First-principles data

| Formula | Space group | Functional | Mixing energy relative to MgZnO₂ and CdZnO₂ in the R3̄m structure [meV per atom] |
|---|---|---|---|
| magnesium cadmium zinc oxide (MgCdZn₂O₄) | P2/m | SevenNet-l3i5 (machine-learned potential) | 42.75 |